1. Fe2GeMn3O8 (#160): r2SCAN+U highest magnetic moment on any atom 4.11 μ_B, saturation magnetic polarisation J_s 1.12 T, FM stabilisation energy against the most favourable competing order -179 meV per magnetic atom
2. RbVF3 (P63/mmc): r2SCAN+U highest magnetic moment on any atom 2.20 μ_B, saturation magnetic polarisation J_s 0.00 T, FM stabilisation energy against the most favourable competing order -132 meV per magnetic atom